DFT results

Formula; Space group; Case; Theory; Remark; E_form [eV]
TaWV2S8; P3m1; neutral antisite W on the vanadium sublattice (site 2 of 2), pure-element reservoirs, 36-atom supercell; optB88-vdW; doubtful: it includes the strain energy of another functional's geometry; 0.48
Ti6NbMoC4; R3m; neutral antisite Nb on the Ti sublattice (site 2 of 2), pure-element reservoirs, 24-atom supercell; DFT-PBEsol; -; 0.36
Y6As2PS3; P-1; neutral Y vacancy (next to 3 As and 3 S), 36-atom cell, from the pure elements; hybrid DFT (HSE06); doubtful: it includes the strain energy of another functional's geometry; 2.69
MgSc2Au4Al; R-3m; neutral Sc vacancy, 32-atom cell, from the pure elements; DFT (r2SCAN); -; 2.68
LiCdPSe4; I-4; neutral antisite Cd on the Li sublattice, pure-element reservoirs, 35-atom supercell; DFT (r2SCAN); -; 2.39
CsRb2Au3As2; R-3m; neutral As vacancy, pure-element reservoirs, 32-atom supercell; DFT-PBEsol; doubtful; 2.17
AuCu4; Immm; neutral Cu vacancy (next to 4 Au and 8 Cu), 35-atom cell, Cu-rich; DFT-PBEsol; -; 0.91
TiRhPdGa; I-4m2; neutral Ga vacancy, pure-element reservoirs, 32-atom supercell; DFT-PBEsol; -; 2.36
ordered WS1.5Te0.5; P2/m; neutral S vacancy (site 2 of 3), pure-element reservoirs, 24-atom supercell; PET-OMat-S+D3(BJ) (machine-learned potential); -; 3.89
TaSn2S2Se4; P3m1; neutral Ta vacancy, pure-element reservoirs, 36-atom supercell; DFT (LDA); doubtful: it includes the strain energy of another functional's geometry; 3.06
WSnS4; P-3m1; neutral antisite S on the W sublattice, pure-element reservoirs, 48-atom supercell; PET-OMat-S+D3(BJ) (machine-learned potential); -; 5.14
CaIn3; P6_3/mmc; neutral antisite Ca on the In sublattice, calcium-rich, 24 atoms/cell; DFT (LDA); doubtful: it includes the strain energy of another functional's geometry; -0.89